DFT results

Calculations on nickel on the palladium site (Ni_Pd) in Al5PdZr (space group P4/mmm) (1/4 substitution) with optB88-vdW yield a DOS within ~0.4 eV of EF of 0.388 states/eV per atom.